{"compound": "Ba2La4As3N2", "space_group": "I4/mmm", "system": "(101) surface, 4.8 Å film", "method": "vdW-DF3-opt2", "remark": "doubtful: it includes the strain energy of another functional's geometry", "surface energy γ [J/m²]": 0.68}
{"compound": "hexagonal intermetallic IrAl3", "space_group": "P63/mmc", "system": "Bi substituting for Ir, Bi doping level: 5.56%", "method": "GGA-PBEsol", "unit cell dimension a [Å]": 4.293, "lattice parameter c [Å]": 7.778, "avg. dopant–NN distance (11 neighbors) [Å]": 2.963, "change in average atomic volume [%]": 1.745}
{"compound": "Ba2PtZn2", "space_group": "C2/m", "system": "Pd substituting for Pt, 1 in 6", "method": "N12", "remark": "doubtful: it includes the strain energy of another functional's geometry", "energy of substitution [eV]": 0.38}
{"compound": "IrGe", "space_group": "No. 62", "method": "MS0", "average DOS within approximately ±0.2 eV of the Fermi level [states/eV per atom]": 0.568}
{"compound": "MnCu₃Al₆", "space_group": "No. 156", "system": "mercury substitutional on aluminum (Hg_{Al}) (site 3 of 6), 1/24 substitution", "method": "DFT-LDA", "remark": "doubtful", "total magnetization of the cell [μ_B]": 4.798}
{"compound": "Zn₂GeSiN₄", "space_group": "No. 6", "system": "neutral germanium-on-zinc antisite (Ge_{Zn}) (4-fold site), pure-element reservoirs, 32-atom supercell", "method": "PET-OMat-S (machine-learned potential)", "ΔE_f [eV]": 2.20}
{"compound": "InBiS", "system": "tellurium substitutional on sulfur (Te_{S}) in a sheet, 1/12 substitution", "method": "PBEsol+D3(BJ)", "remark": "doubtful: it includes the strain energy of another functional's geometry", "energy of substitution [eV]": 0.84}
{"compound": "CoPtNiSi₃", "space_group": "No. 160", "method": "r2SCAN+rVV10", "average DOS within approximately ±0.4 eV of the Fermi level [states/eV per atom]": 0.453}
{"compound": "MgNi2In", "space_group": "P63/mmc", "method": "PET-OMat-S (machine-learned potential)", "formation energy per atom [eV atom⁻¹]": -0.16}
{"compound": "(001) Na₄SnSe₄ surface", "space_group": "No. 114", "system": "thickness t = 7.3 Å", "method": "r2SCAN meta-GGA", "calculated band-gap energy [eV]": 2.18, "expt.": "bulk Na4SnSe4 (tetragonal): band gap = 2.17 eV (single crystal)"}
{"compound": "Zr₂TiV₃N₈", "space_group": "No. 8", "method": "GGA-PBEsol", "average DOS within approximately ±0.4 eV of the Fermi level [states/eV per atom]": 0.445}
{"compound": "Sc4CoZnGa2", "space_group": "R-3m", "system": "Cd substituting for Zn, 1 in 4", "method": "HSE06 hybrid DFT", "average DOS within approximately ±0.4 eV of the Fermi level [states/eV per atom]": 0.357, "spin polarization P close to the Fermi level [%]": 0.23, "total magnetization of the cell [μ_B]": 2.962, "maximum atom-resolved spin moment [μ_B]": 1.884}